DFT results

Q: What does ωB97M-V//PBE0-D3(BJ) give for the gas-phase reaction Zr(NMe2)4(NH3) → Zr(NMe2)4 + NH3 (remark: not checked against measurements)?
A: The bond dissociation energy at 298 K (as an enthalpy) is 44.1 kJ/mol, the ΔG (298 K, 1 bar) is 2 kJ/mol, the ΔG (500 K, 1 bar) is -27 kJ/mol and the ΔG (700 K, 1 bar) is -55 kJ/mol.